a (100)-oriented orthorhombic CdK2O2 surface in Pbcn was studied in r2SCAN meta-GGA, where its IP equals 2.98 eV.
The (001) surface of CrOF in Pmmn was studied in r²SCAN+rVV10, where its IP equals 6.97 eV.